Computed values

At the r2SCAN level, an O atom (bonded to 1 In and 2 Ga; to 2 In and 2 Ga without the defect; 2.98 Å from the defect) at interstitial H (charge -1; as H on metal; nearest metals Ga at 1.5 Å, Ga at 2.6 Å, Ga at 2.9 Å, In at 2.9 Å and In at 3.3 Å) in a-InGaO (In:Ga = 2:1) (remark: such values missed their lab check; a learned potential made the glass; usually not the lowest form at this charge; includes a lasting rearrangement of the glass) shows a ¹⁷O NMR quadrupolar coupling parameter C_Q of -3.81 MHz and an electric field gradient asymmetry parameter of 0.86.

According to transition-state theory on r2SCAN+rVV10 (no better than guessing on published processes), the initial uptake of (1,3-cyclohexadiene)(p-cymene)ruthenium after the inhibitor (dimethylamino)trimethylsilane (100 Pa; a full layer wherever it stays) on uncovered Ru(0001) compared with a SiOCH surrogate, methylated amorphous SiO2 carrying 2.8 Si-bound CH3 and 1.4 OH per nm² (precursor at 10 Pa) (remark: this method missed its lab check on sticking probabilities; first steps on ideal surfaces, not a film's selectivity; one patch of a glass that a learned potential made; the slab may have a lower form; this approach missed its lab check on selectivity; uptake on Ru(0001) is rough; uptake on SiOCH is rough) has a base-10 logarithm of the uptake rate on Ru(0001) relative to SiOCH at 150 °C of 5.6.

At the harmonic transition-state theory on r2SCAN+rVV10//rev-vdW-DF2 level, HCOOH* → COOH* + H* on Mo(110) already carrying 5.3 × 10¹⁴ Cl adatoms/cm² (1.12 nm² cell) (remark: the same calculation in rev-vdW-DF2 missed its lab check on clean surfaces' barriers; the layer rearranges into a higher form than its reference, and a lower one may exist; the barrier may be too high, as the path starts above the reactants' lowest state) shows a log10(k1/s⁻¹), forward step, T = 200 °C of 11.0, a log10(k1/s⁻¹), forward step, T = 300 °C of 11.4 and a log10(k1/s⁻¹), forward step, T = 400 °C of 11.6.

According to r2SCAN + Landauer transport, the Cu/Cu via interface, fcc (111) on both sides, with 3 O atoms/nm² at the interface (listed from the bottom up, close-packed rows parallel, the two leads twinned) (remark: this method missed its lab check on sharp joins of pure metals; an idealized interface) has an ASR (area-specific resistance) of 0.345 fΩ m², an average reflection probability R of 27.8 % and a Landauer conductance per unit cross-sectional area of 0.8059 ×10¹⁵ S/m².

At the ωB97X-D3(BJ) level, gaseous Ti(OMe)4(OH2)⁺ (doublet, cation of: aquatetramethoxotitanium) shows a minimum Ti–O distance between central atom and ligand of 1.762 Å, a maximum centre-to-ligand Ti–O distance of 2.159 Å, a smallest angle between two Ti–O bonds at the same Ti atom of 85 degrees and a maximum O-Ti-O angle of 175 degrees.

According to r2SCAN, mode I cleavage on (100) in PbS in Fm-3m (cut between atomic planes 2.99 Å apart, with Pb and S outermost on both sides) (remark: on a k-mesh that may miss the band edges) has a calculated energy gap Eg with the separation across the cleavage plane rigidly increased by 0.15 Å of 0.96 eV, a calculated energy gap Eg with the separation across the cleavage plane rigidly increased by 0.3 Å of 0.97 eV, a calculated energy gap Eg with the separation across the cleavage plane rigidly increased by 0.45 Å of 0.98 eV, a calculated energy gap Eg with the separation across the cleavage plane rigidly increased by 0.6 Å of 1.00 eV, a calculated energy gap Eg with the separation across the cleavage plane rigidly increased by 0.8 Å of 1.03 eV and a calculated energy gap Eg with the separation across the cleavage plane rigidly increased by 1.05 Å of 1.07 eV.

At the r2SCAN+rVV10 level, pseudomorphic titanium on a bare TaC (100) surface (2 monolayers) shows an electronic work function (EWF) of 3.34 eV, a shortest adlayer–C(substrate) interatomic distance, first adlayer of 2.09 Å, a magnitude of the Hirshfeld spin moment per top-layer atom of 0.00 Bohr magnetons and a surface-layer d-band centre with respect to the Fermi level of 1.04 eV.

According to rev-vdW-DF2 on r2SCAN+rVV10 geometries, one H2 molecule in low-density SiO2 glass (at one cell's lowest site, centred 3.05 Å from the nearest atom of the undisturbed glass, closest contact H to O 2.75 Å) (remark: not checked against measurements; the glass is a bond-switching model) has a gas insertion energy E_ins (w.r.t. the free gas, negative for binding) of -0.12 eV.

At the rev-vdW-DF2 level, H transfer from adsorbed HCOOH to adsorbed acac, giving Hacac* + HCOO*, on Rh(211) (Hacac: acetylacetone (enol), acac: acetylacetonate) (remark: this method missed its lab check; the saddle has no imaginary mode on a rigid slab; the barrier may be too low, as DFT didn't follow the whole path; the saddle is mainly another motion than the bond's breaking) shows an activation barrier from reactants adsorbed at infinite separation of 0.13 eV.

According to a collision-limit estimate on ωB97M-V//PBE0-D3(BJ), the gas-phase reaction ZrCl3(acac) → ZrCl2(acac) + Cl (acac: acetylacetonato) (remark: not checked against measurements) has a log10 of the upper limit to the high-pressure-limit rate constant (s⁻¹) at 200 °C of -29.9, a log10 of the upper limit to the high-pressure-limit rate constant (s⁻¹) at 300 °C of -21.8 and a log10 of the upper limit to the high-pressure-limit rate constant (s⁻¹) at 400 °C of -16.1.

At the PBEsol level, paired Al and Lu vacancies in LuAl2 in Fd-3m (remark: the same calculation in r2SCAN missed its lab check on diffusion in compounds) shows an effective defect formation energy in the stoichiometric compound at 300 °C of 3.40 eV.

At the r2SCAN with semicore states level, an O atom (bonded to 2 In and 1 Ga at 1.90 to 2.17 Å) in amorphous 10:1:1 indium-gallium-zinc oxide (defect-free, quenched sample 2) (remark: such values missed their lab check; a learned potential made the glass) shows a ¹⁷O NMR quadrupolar coupling parameter C_Q of 4.44 MHz.

According to collision theory for hard spheres 5 Å across, the gas-phase ligand exchange Ti(N(CH3)2)4 + AlCl3 → Ti(N(CH3)2)3Cl + Al(N(CH3)2)Cl2 (remark: not checked against measurements; no saddle was found, and the real rate may be far lower) has an upper bound on log10(k∞/cm³ molecule⁻¹ s⁻¹) at 100 °C of -9.6, an upper bound on log10(k∞/cm³ molecule⁻¹ s⁻¹) at 200 °C of -9.6, an upper bound on log10(k∞/cm³ molecule⁻¹ s⁻¹) at 300 °C of -9.5 and an upper bound on log10(k∞/cm³ molecule⁻¹ s⁻¹) at 400 °C of -9.5.

According to optB88-vdW//rev-vdW-DF2, the reaction SiBrCl2* → SiBrCl* + Cl* on Si-terminated NbSi2(10-12) (remark: the same calculation in rev-vdW-DF2 missed its lab check) has an energy barrier for the surface reaction from the adsorbed initial state of 0.23 eV.

According to r2SCAN, wurtzite GaN with Sc on 12.5% of the cation sites (stress-free, one quasi-random Ga42Sc6N48 cell, single domain) (remark: the same calculation in r2SCAN+rVV10 missed its lab check) has a piezoelectric tensor component d33 of 4.4 pm/V, a piezoelectric tensor component d31 of -2.0 pm/V, a piezoelectric tensor component d15 of -3.1 pm/V and a d33,f (clamped film, along c) of 3.08 pm/V.

At the r2SCAN+rVV10 level, a Br atom (bonded to Ti; one of 2 alike) of intact adsorbed TiBr4 on a-Al2O3 (7.2 OH/nm²) (coverage 0.90 per nm²) (remark: one small patch, and a learned potential made the glass; the surface is metastable, as it has a lower form; partly dissociated, with a bond stretched by over 18%; a bond of the surface opens) shows a Br–Ti bond length of 2.45 Å and a height h above the top non-H atom of the adsorbate-free slab of 2.2 Å.